| Crystal | Symmetry | System | Functional | Remark | Highest saddle-point energy relative to the substitutional solute [eV] |
|---|---|---|---|---|---|
| hexagonal Hf (hafnium metal) | P6₃/mmc | Fe interstitial migration | optB86b-vdW on r²SCAN geometries | the same calculation in r2SCAN missed its lab check | 0.59 |
| Zr | P63/mmc | Mn migration by the interstitial mechanism | r²SCAN | this method missed its lab check | 1.80 |